Calculated properties

crystal & symmetry & case & method & remark & result \\
\hline
non-crystalline Ga-Zn oxide of metal composition Ga:Zn = 1:1 & - & Zn atom (bonded to 5 O; 3.63 Å from the defect) at an O vacancy (charge 0; the missing O was bonded to 1 Ga and 2 Zn; nearest metals Ga at 1.5 Å, Zn at 1.6 Å, Zn at 1.7 Å, Zn at 3.5 Å and Zn at 3.6 Å) & HSE06 on r2SCAN geometries & such values missed their lab check; a learned potential made the glass & C_Q (e²qQ/h) of ⁶⁷Zn -17.4 MHz \\
ZnInGaO4 & R3m & Pb on Zn's site, ordered model, charge +2, no free-carrier scattering, 1e20 defects/cm³, averaged over directions & r2SCAN + T-matrix and Boltzmann transport & this method missed its lab check on dopants that give free carriers; the defect's scattering is probably a little low; the real, disordered material conducts heat much less well & lattice thermal conductivity (LTC) at T = 200 K 25.0 W m⁻¹ K⁻¹; lattice thermal conductivity (LTC) at T = 400 K 12.4 W m⁻¹ K⁻¹; lattice thermal conductivity (LTC) at T = 600 K 8.36 W m⁻¹ K⁻¹ \\
H-terminated Si(110) (one H per surface Si atom) & - & etch step (*Si)(*SiH)SiF2 + F2(g) → (*Si)SiF3 + *SiHF (F2 breaking the Si-Si chain bond; once the site has reacted with 1 HF), 1.25 nm² supercell & HSE06-D3(BJ)//r2SCAN+rVV10 & its k-points omit Γ, so the gap may be too wide & computed E$_g$ of the thin slab before reaction, surface states included 2.49 eV; vacuum-aligned HOMO level of the starting slab -5.75 eV; lowest unoccupied level of the slab relative to the vacuum level before reaction -3.26 eV \\
structurally distorted (100)-oriented cubic TaN with a bare surface & - & Cl atom (in Cl2In; bonded to In, and to Ta of the surface; one of 2 alike) of reacted InCl3 (split into Cl2In (on Ta) and Cl (on Ta)), surface coverage 0.65 nm⁻² & PBEsol ΔSCF on r2SCAN+rVV10 geometries & its lab check passed, but had no case like this; the thin slab distorts; the surface is metastable, as it has a lower form; the slab is probably too thin, so it may be 0.4 eV off; other products may be lower & Cl 2p3/2 BE (vs. E$_F$, one-point calibration to experiment) 198.73 eV \\
elementary step SiH$_3$N(CH$_3$)$_2$* → SiH$_2$N(CH$_3$)$_2$* + H* on NiSi(111) (Ni/Si termination, Cl precoverage 6.9 nm⁻²) & - & 1.16 nm² surface supercell & RPBE//rev-vdW-DF2 & the surface itself rearranges; the layer rearranges into a higher form than its reference, and a lower one may exist; the reactant is unbound in this method, so this means little & forward activation barrier from the adsorbed reactant 1.32 eV \\
the aqueous cleavage of the In-N bond of In(OH)2(H2O)-NHIn(OH)2(H2O) (a cluster model of InN) by H2O2 (keeping its O-O bond) & - & 3 further explicit waters, etchant at 1 mol/L, a path on which the metal first binds the new group & PBE0-D3(BJ)/SMD//B3LYP-D4 & this method missed its lab check; includes the metal's uptake of water; the metal may hold too few waters; forms with a further bridge, which can be much lower, were left out & ΔG at 25 °C from the separated reactants to the first transition state (In–O bond formation with hydrogen transfer) -6.5 kJ mol⁻¹; Gibbs energy of the In–N cleavage transition state (TS2) at 25 °C measured from the reactants at infinite separation 28.9 kJ mol⁻¹; Gibbs energy ΔG of the post-reactive complex relative to the reactants at infinite separation (25 °C) -34.3 kJ mol⁻¹ \\
amorphous SiO$_2$ capped with amorphous Al$_2$O$_3$ & - & O atom (bonded to 1 Si at 1.63 Å and 1 Al at 1.69 Å with an angle of 124°; 4.7 Å from the defect's centre; 0.8 Å into the amorphous SiO2 from the interface) at interstitial H (charge -1; 2.2 Å into the amorphous Al2O3 from the interface) in a stack & PBEsol ΔSCF on HSE06 geometries & atoms' shifts narrowly missed their lab check; one small model of the interface; includes a wider rearrangement of the stack & E$_B$(O 1s, with defect) − E$_B$(O 1s, same atom without defect) -0.54 eV; initial-state part of the defect-induced O 1s BE shift (same atom, with vs. without the defect) -0.56 eV; core-hole screening contribution to the O 1s shift with respect to the same atom in the absence of the defect 0.02 eV \\
amorphous TaC with one added Si atom & - & optimized from starting points in the largest free-volume pockets, avg. over sites & PBEsol on r2SCAN geometries & the same calculation in r2SCAN missed its lab check; a learned potential made the glass; the glass settled further at some sites; an estimate, as the glass settled further at some sites; single hops understate the barrier to diffusion & transition-state solution energy for the easiest hop, relative to bulk silicon 1.21 eV \\
non-crystalline In-Zn oxide of metal composition In:Zn = 1:1 & - & Zn atom (bonded to 4 O; 3.50 Å from the defect) at interstitial H (charge -1; as H on metal; nearest metals In at 1.8 Å, Zn at 2.6 Å, In at 3.1 Å, Zn at 3.1 Å and Zn at 3.1 Å) & LAK on r2SCAN geometries & such values missed their lab check; a learned potential made the glass; usually not the lowest form at this charge & C_Q (e²qQ/h) of ⁶⁷Zn -19.6 MHz \\
diamond(111), with one H on each top C atom, after replacing 18.3 H per nm² by F & - & surface unit cell of 0.88 nm² & HSE06//r2SCAN+rVV10 & r2SCAN+rVV10 missed its lab check on level shifts & vacuum level shift relative to the unmodified surface, referenced to the electrostatic potential deep in the slab 4.97 eV \\
bare AlN(10-10) & - & ordered monolayer of the phosphonic acid C11H25O3P (R-PO(OH)2 → RPO3H* + H*, R = undecyl, H* on a surface anion) & rev-vdW-DF2 & not checked against measurements; a small difference, which magnifies errors; at one density or more, protons moved, so the layer isn't quite the equation's product; at one density or more, the molecules pull a cation off the surface, and may etch it & incremental reaction energy per added molecule (3.24 → 4.32 nm⁻², negative if exothermic) -3.8 eV \\
trigonal ditungsten carbide & P$\bar{3}$1m & Cr diffusing by the vacancy mechanism, W-site species + V_W pair, chemical-potential range cut off by elemental precipitation or spontaneous vacancies, stability against other compounds not imposed & PBEsol on r2SCAN geometries & the same calculation in r2SCAN missed its lab check; diffusion in real samples may be far faster & Q with thermal equilibrium vacancies (W-rich limit) 4.21 eV; Q with thermal equilibrium vacancies (C-rich limit) 4.10 eV \\
SiC (polytype 4H, P63mc) with 7.6×10²⁰ cm⁻³ of Tl impurities at 1.56% occupancy of the C sublattice & - & r2SCAN cell dimensions of the dopant-free crystal, periodic neutral dopants, h site 4-fold coordinated by Si, local point group 3m, spin-orbit effects excluded & r2SCAN & not checked against measurements; another form is close in energy, and other methods may prefer it & shift upon doping of the lowest component of the split minority-spin CBM -0.127 eV; spectral weight of the lowest component of the split conduction band minimum in the minority-spin channel 21 %; ΔE on doping, 2nd-lowest split CBM level (minority spin) 0.066 eV; share of the conduction-band-edge spectral weight in its second-lowest split component (minority spin) 71 % \\
zinc-blende ZnS & F-43m & Y on Zn's site, with the pure elements as reservoirs & HSE06 & a hybrid suits this metal reservoir poorly; not checked against measurements & defect formation energy at mid-gap -1.73 eV; stable charge state q at midgap E$_F$ 1 e; energy of formation for net charge +1 with the electron chemical potential at the VBM -3.42 eV \\
Ru(0001), with a quarter layer of O in hcp hollows (2×2) & - & band of the bend of CH bonded to two C and Ru (mixed with the skeletal bend at CH bonded to two C and Ru; the 7th highest in wavenumber of 7 such; 10 modes per cell) at the reacting site after the step RuCp2 → Ru(C5H5)* + C5H5*, 1.0 nm² cell & r2SCAN+rVV10 & not checked against measurements; the product may have lower forms & infrared intensity per cell for polarization perpendicular to the surface 30 km/mol \\
the reaction Al(CH3)2Cl* → Al(CH3)Cl* + CH3* on Al/Ir-terminated IrAl(110) precovered with 3.9 Al per nm² & - & 1.02 nm² cell & optB88-vdW//rev-vdW-DF2 & the same calculation in rev-vdW-DF2 missed its lab check on clean surfaces' barriers; the saddle is mainly another motion than the bond's breaking; further bonds break past the saddle & saddle-point energy with respect to the gaseous reactant -1.18 eV \\